Calculated properties

Compound; Space group; Method; Calculated minimum direct band gap [eV]
ordered Rb0.5K2.5OCl; No. 38; r2SCAN+rVV10; 1.41
BaCu2CrS4; No. 23; HSE; 1.31